{"formula": "YLuBiO2", "sg": "Cmmm", "case": "1 + 1 superlattice", "xc": "r2SCAN", "real part of the complex refractive index at 193 nm": 1.380, "Im(ñ) at 193 nm": 1.421}
{"formula": "Pt-Mg compound PtMg3", "sg": "Pm-3m", "xc": "r2SCAN", "remark": "doubtful: two programs disagree under PBEsol", "real part of the complex refractive index at 193 nm": 0.729}
{"formula": "Pb3SnSeSTe2", "sg": "Pm", "case": "2 + 2 superlattice", "xc": "HSE06", "real part of the complex refractive index at 193 nm": 1.079, "Im(ñ) at 193 nm": 1.628}
{"formula": "MnPtSe2S2", "sg": "P2/m", "case": "4 + 4 superlattice", "xc": "r2SCAN+rVV10", "real part of the complex refractive index at 193 nm": 1.706, "Im(ñ) at 193 nm": 1.212}
{"formula": "Ta-Nb-Zn-Tl compound TaNbZn4Tl2", "sg": "P4/mmm", "case": "2 + 2 superlattice", "xc": "PBEsol", "real part of the complex refractive index at 193 nm": 1.086, "Im(ñ) at 193 nm": 3.179}
{"formula": "YSe2", "sg": "Immm", "xc": "r2SCAN-L", "real part of the complex refractive index at 193 nm": 1.763, "Im(ñ) at 193 nm": 2.187}
{"formula": "Al2Ga2N2PAs", "sg": "Amm2", "case": "1 + 1 superlattice", "xc": "r2SCAN", "remark": "doubtful", "real part of the complex refractive index at 193 nm": 2.420}
{"formula": "Ba-Au-Al-Ga compound BaAu2AlGa", "sg": "Pmm2", "case": "1 + 1 superlattice", "xc": "r2SCAN", "real part of the complex refractive index at 193 nm": 1.113}